Calculated properties

Calculations on Ti2WCu4Al [P21/m] with r2SCAN+SOC (remark: doubtful: it includes the strain energy of another functional's geometry) yield an energy of formation of -0.03 eV per atom.

With HSE06, we obtain for cubic Fe3MnTe4 [#215] (remark: not the ground state; doubtful: it includes the strain energy of another functional's geometry) an energy of formation of 0.15 eV per atom.

With LDA, we obtain for a sheet of Ni5SnSe2 [I4/mmm] (1 layer) an energy of formation of -0.28 eV per atom.

With WC, we obtain for cubic CuHfInPd [#216] (remark: doubtful: it includes the strain energy of another functional's geometry) an energy of formation of -0.48 eV per atom.

With HSE06, we obtain for cubic CuPtTaZn [#216] (remark: doubtful: it includes the strain energy of another functional's geometry) an energy of formation of -0.41 eV per atom.

Calculations on monoclinic ordered In0.875Ga0.125S [#8] with PET-OMat-S+D3(BJ) (machine-learned potential) yield an energy of formation of -0.61 eV per atom.

With MACE-MPA-0 (machine-learned potential), we obtain for orthorhombic BiSb5Te8 [#71] an energy of formation of -0.14 eV per atom.

With MACE-MPA-0 (machine-learned potential), we obtain for CoNi2Ga6 [P-3m1] an energy of formation of -0.27 eV per atom.

In the lab, MgO2 (Pa-3) shows a formation enthalpy of -148.9 kcal/mol, or -2.152 eV/atom (298 K). With SevenNet-l3i5 (machine-learned potential), we obtain for pyrite-type magnesium dioxide an energy of formation of -1.69 eV per atom.

Calculations on monoclinic As2BiSbSe2 [#12] with MACE-MPA-0 (machine-learned potential) (remark: doubtful: it includes the strain energy of another functional's geometry) yield an energy of formation of -0.09 eV per atom.

Calculations on monoclinic Ag2S3Si [#14] with PET-OMat-S (machine-learned potential) yield an energy of formation of -0.38 eV per atom.

Calculations on orthorhombic BaLa2MgO5 [#71] with HSE06 yield an energy of formation of -3.19 eV per atom.